Calculated properties

* clinoenstatite-type MgGeO₃: HSE06 net spin moment 0.00 μB/atom
* orthorhombic BaCe₂EuO₆ (Pmc2₁): HSE06 (remark: the magnetic order is undecided) net spin moment 0.70 μB/atom
* orthorhombic Ba₃ZnO₄ (Pnma): r2SCAN+rVV10 net spin moment 0.00 μB/atom
* Ba7Fe7F34 (C2/m): r2SCAN+U (remark: the magnetic order is undecided) net spin moment 0.12 μB/atom
* tetragonal Rh₂CuSb (I4/mmm): r2SCAN+rVV10 net spin moment 0.00 μB/atom
* ZnGaAsS (R3m): PBEsol net spin moment 0.00 μB/atom
* monoclinic Tl₂HfO₃ (P2₁/m): r2SCAN+rVV10 net spin moment 0.00 μB/atom
* monoclinic Ca₂LaTaO₆ (P2₁): r2SCAN net spin moment 0.00 μB/atom